DFT results

Task: estimate the vdW-DF2 result for Al at the S position (site 2 of 3) in TiS₃ (space group P2₁/m) (1 in 24) (remark: doubtful).
Answer: net spin moment of the cell 0.004 μB and largest spin moment on one atom 0.000 μB

Task: estimate the WC result for a neutral Cl vacancy (1-fold site) in Cs₂InCl₅ (space group I4mm) (32-atom cell).
Answer: net spin moment of the cell 1 μB and largest spin moment on one atom 0.552 μB

Task: estimate the AM05 result for O at the Cl position in PbFCl-type CaHCl (1 in 16).
Answer: net spin moment of the cell 1 μB and largest spin moment on one atom 0.752 μB

Q: What does HSEsol give for Bi at the Nb position (site 3 of 3) in a sheet of Nb₃ReSe₈ (1 in 9)?
A: The net spin moment of the cell is 1.998 μB and the largest spin moment on one atom is 0.460 μB.